## Ag7MgAu8F32 (I422, #97)
PBE0 results
ρ: 6.74 g cm⁻³
E_compound − E_competing phases: 61 meV/atom

## 2-MnP4
r²SCAN results
ρ: 4.10 g cm⁻³
E_compound − E_competing phases: -69 meV/atom
E_coh: 3.70 eV per atom
measured: density = 4.065 g/cm³ (triclinic 2-layer (2L), 298 K, X-ray density)

## L12 Pd3Sn
LDA results
ρ: 11.91 g cm⁻³
E_compound − E_competing phases: -62 meV/atom
N(EF): 0.22 per eV per atom

## BaV2O6 (Pnma, #62)
r²SCAN results
ρ: 4.52 g cm⁻³
E_compound − E_competing phases: 33 meV/atom
E_coh: 5.97 eV per atom

## Ag2MnF6 (P-3m1, #164)
r²SCAN results
ρ: 5.80 g cm⁻³
E_coh: 3.65 eV per atom

## Rb2TiTeO6 (Fm-3m, #225)
r²SCAN results
ρ: 5.88 g cm⁻³
E_compound − E_competing phases: 117 meV/atom
E_coh: 4.52 eV per atom

## CdC4N2H14Cl4 (P21/c)
r²SCAN+D4 results
ρ: 2.12 g cm⁻³
E_compound − E_competing phases: 50 meV/atom

## OsAl3 (P42/mnm, #136)
r²SCAN+rVV10 results
ρ: 6.43 g cm⁻³
E_compound − E_competing phases: 79 meV/atom
E_coh: 5.37 eV per atom

## Zr3Sn (Pm-3m, #221)
r²SCAN results
ρ: 7.31 g cm⁻³
E_compound − E_competing phases: 30 meV/atom
E_coh: 5.48 eV per atom
N(EF): 0.98 per eV per atom

## Sc2In4O9 (P-3c1, #165)
r²SCAN+U results
ρ: 6.18 g cm⁻³
E_compound − E_competing phases: 41 meV/atom

## Ag3SiSe4 (I-42m)
r²SCAN+rVV10 results
ρ: 5.63 g cm⁻³
E_compound − E_competing phases: 54 meV/atom
E_coh: 3.37 eV per atom
N(EF): 0.96 per eV per atom

## CdBeS2 (Pna21)
r²SCAN+rVV10 results
ρ: 4.08 g cm⁻³
E_compound − E_competing phases: 25 meV/atom
E_coh: 3.83 eV per atom